Within r²SCAN, (211) cleavage of ScN (scandium mononitride) (No. 225) (cut between atomic planes 0.92 Å apart, with Sc and N outermost on both sides) (remark: not checked against measurements) is found to have a rigid work of separation (both faces together, unrelaxed) of 9.30 J/m², a peak traction (in rigid separation) of 53.9 GPa, an opening at the peak traction of 0.71 Å and a rigid work of separation per broken bond of 1.80 eV.
The etch step *NiBr + *Br → NiBr2(g) (the Ni is an adatom, and takes Br from the terrace) on NiAl(110) with 4.3 Br per nm² on its terrace (0.92 nm² cell) was studied in transition-state theory on rev-vdW-DF2//r2SCAN+rVV10 (remark: not checked against measurements; a structure isn't fully relaxed; the products lie above the transition state), where its log10 of the rate constant of crossing the barrier in s⁻¹ (25 °C) equals 10.1, its log10 of the rate constant of crossing the barrier in s⁻¹ (250 °C) equals 11.1 and its log10 of the rate constant of crossing the barrier in s⁻¹ (600 °C) equals 11.6.
Within binary-encounter-Bethe (BEB) theory on G0W0 levels//ωB97X-D3(BJ), gaseous GeMe2Cl2 (name: dichlorodimethylgermane) (remark: this method missed its lab check) is found to have a peak total electron-impact ionization cross section of 16.4 Å².
Within PBEsol + harmonic transition-state theory on rescaled r2SCAN geometries and vibrations, Br migration by the interstitial mechanism in WC (P-6m2) (at rest Br takes a site of C and pushes that atom out, in the fastest direction, within the (001) plane, under 1 bar of Br2, as if the solution stayed dilute and no compound formed) (remark: not checked against measurements; the small cell strains the interstitial, raising its energy; the small cell strains the saddle, raising its energy; one saddle of the network is mostly a move of host atoms, with an assumed prefactor; a lower path may have been missed) is found to have a log10 of the permeability in atoms/(m s) (100 °C) of -203.1, a log10 of the permeability in atoms/(m s) (400 °C) of -105.0 and a log10 of the permeability in atoms/(m s) (800 °C) of -59.4.
Within RPBE on r2SCAN+rVV10 geometries, a polar o-phase (Pca21) Hf0.5Zr0.5O2 (111) layer between two grounded Pt (111) contacts (6 cation planes thick, ordered alloy, fcc Pt strained to fit the film, abrupt single-domain model, polarization counted from cubic fluorite, with 1/2 O removed for each outermost cation at its top interface) (remark: not checked against measurements; an electrode reconstructed) is found to have a difference between the polarities in the two interfaces' mean electron barrier (polarized up minus down) of 0.06 eV and an energy difference between the polarities (polarized up minus down) of -0.17 J/m².
complex of one oxygen vacancy and 2 hydrogen atoms near the a-HfO2/a-SiO2 interface (2.0 Å into the amorphous HfO2 from interface 1) was studied in r²SCAN (remark: one site in one model; the defect moves or rebonds away from this site; a lower structure may be missing; not checked against measurements), where its binding energy (positive if bound) relative to 2 separate atoms of interstitial H 3.8 Å into the amorphous HfO2 (Fermi level at mid-gap of amorphous HfO2) equals -0.95 eV.
Within r²SCAN, an O atom (bonded to 3 Ga; 3.46 Å from the defect) at interstitial H (charge -1; as a hydroxyl; nearest metals Ga at 2.2 Å, Ga at 2.3 Å, Ga at 2.3 Å, Ga at 2.6 Å and Ga at 2.7 Å) in amorphous indium-gallium oxide (1:5 In:Ga) (remark: such values missed their lab check; a learned potential made the glass; metals trap two of the electrons, and in HSE06 such forms are almost never as stable as charge +1; includes a lasting rearrangement of the glass) is found to have a quadrupole coupling C_Q of ¹⁷O of 4.67 MHz and a field-gradient asymmetry η of 0.77.
An ordered monolayer of the carboxylic acid C7H6O2 (R-COOH → RCOO* + H*, R = phenyl, H* on a surface anion) on clean GaN(10-10) surface (3.04 molecules per nm², 1 per cell) was studied in rev-vdW-DF2 (remark: this kind of calculation missed its lab check), where its monolayer thickness (from the uncoated surface's top atom to the molecules', not counting H) equals 5.1 Å.
the gas-phase abstraction Rh(Me-amd)(CO)2 + Cl → Rh(CH3NC(CH2)NCH3)(CO)2 + HCl (Me-amd: N,N'-dimethylacetamidinate) was studied in ωB97X-D3(BJ), where its C-H distance (reacting bond in the first reactant) equals 1.10 Å, its C-H Mayer bond order (reacting bond in the first reactant) equals 0.94, its Hirshfeld charge on the Rh in the first reactant equals 0.22 e and its Hirshfeld charge on the C at the reaction site in the first reactant equals -0.10 e.
Within r²SCAN, an N dangling bond (backed by two Si) with added H near the interface of Si3N4 on the polar faces of GaN (2.7 Å into the amorphous Si3N4 from interface 1, the Ga face, (0001), of GaN against Si3N4) (remark: one site in one model; shallow levels aren't counted; a lower structure may be missing; a form with H as a separate proton is probably lower) is found to have a stable charge across the gap of GaN of 0.00 e.
the product complex of the gas-phase silylation Pt(acac)2 + SiHCl3 → Pt(SiCl3)(acac) + Hacac (singlet; Hacac: acetylacetone (enol), acac: acetylacetonate) was studied in ωB97X-D3(BJ), where its Pt-O distance (bond that the reaction breaks) equals 2.04 Å, its Pt-O Mayer bond order (bond that the reaction breaks) equals 0.44, its H-Si distance (bond that the reaction breaks) equals 3.65 Å, its H-Si Mayer bond order (bond that the reaction breaks) equals 0.00, its Pt-Si distance (bond that the reaction forms) equals 2.24 Å and its Pt-Si Mayer bond order (bond that the reaction forms) equals 1.15.
A surface P atom (bonded to 3 In, and to Al of the adsorbate; 0.1 Å below the adsorbate-free surface's top heavy atom; one of 2 alike) beside the adsorbed product of the step AlMe3 → AlMe2* + Me* on clean InP(110) (coverage 0.68 per nm²) was studied in PBEsol ΔSCF on r2SCAN+rVV10 geometries (remark: its lab check passed, but had no case like this; the product may have lower forms), where its core-level P 2p3/2 binding energy (from the vacuum level of the adsorbate-free surface, calibrated to one measured line) equals 133.47 eV and its core-level P 2p3/2 binding-energy shift (relative to the substrate's own line) equals -0.04 eV.
Within HSE, a substitutional copper impurity (Cu_Ge) in diamond-cubic germanium (at the measured lattice, charge 0, spin 1/2, about Cs symmetry, nucleus: Cu with 4 Ge at 2.30 to 2.38 Å, part of the defect and with the most spin) (remark: transition-metal guests' couplings missed their lab check; probably depends on the cell's size; sensitive to the k-mesh; rough, as it's sensitive to the k-mesh; the orbital term is left out, and may be large) is found to have an axial ⁶³Cu hyperfine coupling b (A∥ = a + 2b) of 39.7 MHz.
A gain peak (mostly the antisymmetric deformation of CH3 bonded to Si) in the infrared difference spectrum (after less before, reacting groups only, field normal to the surface, 20 cm-1 line width) of the step SiMe3(NMe2) → SiMe3* + NMe2* on adsorbate-free Ag(111) (1.2 nm² cell) was studied in r2SCAN+rVV10 (remark: such values missed their lab check in r2SCAN+rVV10; the product may have lower forms), where its harmonic wavenumber equals 1439 cm-1.
Si-Si bond breaking in Si(OH)2-Si by OH⁻/N(CH3)4⁺ in water, edge site, ten-atom Si cage with H termination, (100)-face cluster model (3 further explicit waters, etchant at 1 mol/L, its parts already together, associative path) was studied in ωB97M-V/C-PCM//B3LYP-D4 (remark: this method missed its lab check), where its Gibbs energy of the reactant complex relative to the separated reactants (25 °C) equals -33.5 kJ/mol, its Gibbs energy of the first transition state relative to the separated reactants (Si-O forms, 25 °C) equals 24.9 kJ/mol, its Gibbs energy of the first intermediate relative to the separated reactants (adduct, 25 °C) equals -13.7 kJ/mol, its Gibbs energy of the second intermediate relative to the separated reactants (with the bond broken and a new group on the center, 25 °C) equals -61.6 kJ/mol, its Gibbs energy of the third transition state relative to the separated reactants (H transfer, 25 °C) equals -45.1 kJ/mol and its Gibbs energy of the product complex relative to the separated reactants (25 °C) equals -109.2 kJ/mol.
Within HSE, the silver interstitial (Ag_i) in cubic zinc(II) selenide is found to have a distance from the Ag atom to its nearest neighbour, Zn (charge +1) of 2.64 Å.
Substitutional zinc on the molybdenum site (Zn_Mo) in 3R-molybdenum(IV) sulfide was studied in DD-RSH-CAM, where its transition level below conduction band (-1/-2) equals 0.47 eV.
Within HSE, a pair made of substitutional niobium on the hafnium site and an oxygen vacancy (Nb_Hf–V_O) in monoclinic hafnium dioxide (charge +2, spin 1/2, on the O site with 3 Hf at a mean 2.08 Å, about C1 symmetry, nucleus: Hf with 6 O at 2.02 to 2.21 Å, 3.47 Å from the atom with the most spin) is found to have a net spin on the atom (in its Voronoi cell) of 0.105 electrons, a net s spin on the atom (in its PAW sphere) of 0.001 electrons, a net p spin on the atom (in its PAW sphere) of 0.003 electrons and a net d spin on the atom (in its PAW sphere) of 0.046 electrons.
Within HSE06 ΔSCF, an O atom (bonded to 1 Ga at 1.79 Å, 1 Zn at 1.95 Å and 1 In at 2.23 Å; 2.7 Å from the defect's centre; 5.0 Å into the amorphous InGaZnO4 from the interface) at an O vacancy (charge +2; 6.3 Å into the amorphous InGaZnO4 from the interface) in a stack of HfO2 on InGaZnO4 (both amorphous) (remark: atoms' shifts narrowly missed their lab check; one small model of the interface; includes a wider rearrangement of the stack; atoms move off their sites) is found to have a core-level O 1s binding-energy shift (relative to the same atom without the defect) of 0.21 eV.
Within HSE, a near-interface P–H complex (P on the Si site) in HfO2/Si(001) (8.5 Å into the Si from interface 1, the upper (001) face of Si against HfO2) (remark: one site in one model; the passivant doesn't stay bonded at the defect; this method missed its lab check) is found to have a transition level above valence band of Si (+2/0) of 0.26 eV.
subsurface interstitial H under the Mo/Si-terminated tetragonal MoSi2(110) surface (the most weakly bound atom of an adsorbed layer of 9.3 H atoms/nm² (5 per cell), with the others left on the surface, most stable site 2.15 to 4.3 Å deep) was studied in BEEF-vdW on rescaled rev-vdW-DF2 geometries (remark: the same calculation in rev-vdW-DF2 missed its lab check on pure metals; reference state: metastable, as a structure with two adatoms bonded lies lower), where its energy relative to H on the surface equals 1.28 eV.
Within PBE0-D3(BJ)//ωB97X-D3(BJ), gaseous SiCl3(hmds) (name: (bis(trimethylsilyl)amino)trichlorosilane) (remark: not checked against measurements) is found to have a vertical ionization energy of 8.99 eV, an adiabatic ionization energy of 8.54 eV, an adiabatic electron affinity of 0.49 eV and an anion vertical detachment energy of 2.69 eV.
Within HSE, a pair made of substitutional gallium on the silicon site and substitutional gallium on the silicon site (Ga_Si–Ga_Si) in 4H-carborundum (4H polytype, charge -1, spin 1/2, on the hexagonal site of Si and the hexagonal site of Si, about Cs symmetry, nucleus: C with 2 Si at 1.82 to 1.83 Å and 2 Ga at 2.01 to 2.03 Å, with the most spin) is found to have an isotropic ¹³C hyperfine coupling a of 27.7 MHz, an axial ¹³C hyperfine coupling b (A∥ = a + 2b) of 34.6 MHz, a net spin on the atom (in its Voronoi cell) of 0.359 electrons, a net s spin on the atom (in its PAW sphere) of 0.010 electrons and a net p spin on the atom (in its PAW sphere) of 0.198 electrons.
Within LAK on r2SCAN geometries, an O atom (bonded to 1 In and 3 Zn; 3.13 Å from the defect) at an O vacancy (charge 0; the missing O was bonded to 1 In and 3 Zn; nearest metals Zn at 1.5 Å, Zn at 1.5 Å, In at 2.1 Å, Zn at 2.5 Å and Zn at 3.0 Å) in amorphous indium-zinc oxide (1:3 In:Zn) (remark: such values missed their lab check; a learned potential made the glass; it may ionize in a larger cell) is found to have a quadrupole coupling C_Q of ¹⁷O of 2.01 MHz.